{"formula": "reaction 1/3 [CuI]3(g) + SiH(CH3)3(g) → Cu(s) + SiI(CH3)3(g) + 1/2 H2(g)", "xc": "CCSD(T) with measured sublimation enthalpies", "298 K reaction enthalpy [eV]": -0.41}
{"formula": "reaction 4 Zn(C2H5)2(g) + WOF4(g) → W(s) + 4 Zn(C2H5)F(g) + 7/2 C2H4(g) + CO(g) + 3 H2(g)", "xc": "ωB97M-V with measured sublimation enthalpies", "remark": "this method missed its lab check", "298 K reaction enthalpy [eV]": 3.47}
{"formula": "the reaction Ti(N(CH3)2)4(g) + 2 SiH4(g) → TiSi2(s) + 2 HN(CH3)2(g) + 2 CH3NCH2(g) + 4 H2(g)", "xc": "CCSD(T) with measured sublimation enthalpies and rev-vdW-DF2's formation energy of the solid", "298 K reaction enthalpy [eV]": 1.67}
{"formula": "reaction 5 TiCpCl3(g) + 23 SiH4(g) → Ti5Si3(s) + 5 cyclo[CH(SiH3)CHCHCHCH](g) + 15 SiH3Cl(g) + 16 H2(g)", "xc": "CCSD(T) with measured sublimation enthalpies and rev-vdW-DF2's formation energy of the solid", "298 K reaction enthalpy [eV]": 4.49}
{"formula": "Ru(CH2CHCHCH2)(CO)3 (g) + 4 HCHO (g) = Ru (s) + 2 C2H2 (g) + 7 CO (g) + 5 H2 (g)", "xc": "ωB97M-V with measured sublimation enthalpies", "remark": "this method missed its lab check", "298 K reaction enthalpy [eV]": 5.16}
{"formula": "the reaction 5 MoCl5(g) + 3/2 Si2Cl6(g) + 17 H2(g) → Mo5Si3(s) + 34 HCl(g)", "xc": "CCSD(T) with measured sublimation enthalpies and rev-vdW-DF2's formation energy of the solid", "298 K reaction enthalpy [eV]": -2.05}
{"formula": "reaction Mo(CH2CHCH2)Cp(CO)2(g) + 7 N2H4(g) → Mo(s) + CH3CHCH2(g) + 5 HCN(g) + 2 CO(g) + 9 NH3(g)", "xc": "CCSD(T) with measured sublimation enthalpies", "298 K reaction enthalpy [eV]": -5.28}
{"formula": "reaction Rh(hfac)(CO)2(g) + 3 NH3(g) → Rh(s) + 3 HCN(g) + 4 CO(g) + 1/2 H2(g) + 6 HF(g)", "case": "hfac: hexafluoroacetylacetonate", "xc": "ωB97M-V with measured sublimation enthalpies", "remark": "this method missed its lab check", "298 K reaction enthalpy [eV]": 3.76}
{"formula": "reaction 2 Ni(iPr-amd)2(g) + SiHCl3(g) + 7 H2(g) → Ni2Si(s) + 4 CH3CH(CH3)NCHCH3(g) + 6 C2H4(g) + 3 HCl(g) + 4 NH3(g)", "case": "iPr-amd: N,N'-diisopropylacetamidinate", "xc": "ωB97M(2) with measured sublimation enthalpies and rev-vdW-DF2's formation energy of the solid", "remark": "the same calculation in ωB97M-V missed its lab check", "298 K reaction enthalpy [eV]": 3.02}
{"formula": "the reaction 1/2 [NiCl2]2(g) + 6 SiH3Cl(g) → NiSi2(s) + 4 SiH2Cl2(g) + 5 H2(g)", "xc": "ωB97M-V with measured sublimation enthalpies and rev-vdW-DF2's formation energy of the solid", "remark": "this method missed its lab check", "298 K reaction enthalpy [eV]": -3.75}
{"formula": "the reaction WOF4(g) + 5 SiH4(g) → WSi2(s) + 2 SiF2(g) + SiO(g) + 10 H2(g)", "xc": "CCSD(T) with measured sublimation enthalpies and rev-vdW-DF2's formation energy of the solid", "298 K reaction enthalpy [eV]": -0.99}
{"formula": "reaction Pt(CH2CHCH2)2(g) → Pt(s) + 2 CH2CCH2(g) + H2(g)", "xc": "ωB97M-V with measured sublimation enthalpies", "remark": "this method missed its lab check", "298 K reaction enthalpy [eV]": 1.21}